Simulation summary

With rev-vdW-DF2, we obtain for a neutral B-site vacancy (V_B) in boron nitride (Fmm2, #42) (periodic cell with 24 atoms) a mean outward shift of the defect site's first shell of neighbours of 0.075 Å and a largest shift of a host atom of 0.083 Å.

With HSE06, we obtain for Sn incorporated on the Bi sublattice (Sn_Bi) (site 1 of 2) in AlBi₂ScO₆ (R3, #146) (on 1 of 6 sublattice sites) a theoretical gap between filled and empty levels of 0.859 eV and a largest spin moment on one atom of 0.388 μB.